DFT results

cubic Bi₂(CO₃)₃ (space group I2₁3, #199), C–O antisite pair, charge: 0
functional: DFT (r2SCAN)
remark: ends as another defect, in which an exchanged atom lies far from the site that it was given
energy to exchange two nearby atoms: 9.45 eV